First-principles data

According to r2SCAN+rVV10, a 2D form of ZrPI [P3m1] (layer count 1) (remark: doubtful) has an IP of 6.84 eV. At the DFT-PBE level, ordered InAs0.5Sb0.5 (100) [Pmn21] (9.1 Å thick layer) shows an IP of 4.73 eV. At the HSE06@PBE level, a 2D form of MoSeTe [P-3m1] (4 ML) shows an IP of 4.99 eV. At the HSEsol level, a 2D form of Bi3SbTe6 [Cm] (layer count 1) shows an IP of 5.67 eV. According to hybrid DFT (HSE06), O'3-sodium nickel oxide (100) [C2/m] (10.1 Å thick layer) (remark: doubtful: this k-mesh is coarse for a metal) has an IP of 7.11 eV. At the DFT (LDA) level, the (001) surface plane of stishovite (silica) [P42/mnm] (9.4 Å thick layer) shows an IP of 6.98 eV. When SiO2 (amorphous) is measured, the ionisation energy is 9.4 eV. According to DFT (r2SCAN), the (11-20) surface of Cs2O [R-3m] (8.5 Å film) has an IP of 1.90 eV. According to DFT (r2SCAN), ordered Sn0.5Ge0.5O2 (100) [P-421m] (4.6 Å thick layer) has an IP of 8.80 eV. At the rev-vdW-DF2 level, a 2D form of GaTlSeTe [R3m] (2 ML) (remark: doubtful) shows an IP of 6.08 eV. At the DFT-PBE level, the (10-10) surface of w-BN [P63mc] (11.0 Å film) shows an IP of 6.42 eV. At the DFT (r2SCAN) level, ordered Sn0.5Si0.5O2 (010) [Cmmm] (16.3 Å thick layer) shows an IP of 7.42 eV. According to DFT-PBEsol, ordered Mg0.75Hg0.25S0.25Te0.75 (11-20) [P3m1] (6.7 Å thick layer) has an IP of 5.50 eV.